First-principles data

| crystal | space group | system | experiment | functional | remark | result |
|---|---|---|---|---|---|---|
| NiAu7 | Fm-3m, no. 225 | - | - | MN12-SX | - | density of states within about 0.2 eV of the Fermi energy 0.259 states/eV per atom |
| Mg3HgS2Se2 | Pmm2, no. 25 | - | - | BLYP | - | V/N 27 A^3/atom |
| CaIn2Bi | C2/m, no. 12 | - | - | SOGGA | - | density of states within about 0.4 eV of the Fermi energy 0.445 states/eV per atom |
| ZnP2 | I4122, no. 98 | - | - | DFT-LDA | - | average electron effective mass 0.26 mₑ |
| ScRu6P4 | P-6m2, no. 187 | - | - | AM05 | - | E_f -0.8 eV atom⁻¹ |
| TaW2Nb | C2/m | - | - | DFT (PBEsol) | - | V/N 16 A^3/atom |
| Hf2Ga | I4/mmm, no. 139 | - | - | optB86b-vdW | - | E_f -0.3 eV atom⁻¹ |
| ScPb2TaO6 | Amm2 | - | ScPb2TaO6 (perovskite): refractive index = 2.471 (single crystal, at 633 nm, prism critical angle) | DFT (PBEsol) | - | softest optical mode frequency at q = 0 (negative if unstable) 44.36 cm-1; mean high-frequency relative permittivity 6.211; isotropic average of the lattice thermal conductivity tensor at 300 K 1.810 W/m-K; average lattice thermal conductivity of the isotopically pure crystal at 300 K 1.810 W/m-K; polarization-averaged long-wavelength refractive index 2.492 |
| NbWGe2Si2 | P4mm, no. 99 | - | - | rev-vdW-DF2 | doubtful: it includes the strain energy of another functional's geometry | E_f -0.1 eV atom⁻¹ |
| Na3AgF3Br | Pm-3m, no. 221 | - | - | DFT (PBEsol) | doubtful | reciprocal of the direction-averaged inverse hole effective mass 1.472 mₑ |
| SrAl2B2O7 | R32 | on the lattice of CaAl2B2O7 | - | HSE06+BSE | - | EB of the lowest-lying direct exciton 1.183 eV; lowest dipole-allowed exciton energy 5.452 eV; BSE refractive index at 589 nm 1.640 |
| SeO2 | C2/c, no. 15 | - | - | optPBE-vdW | - | calculated bandgap 2.5 eV |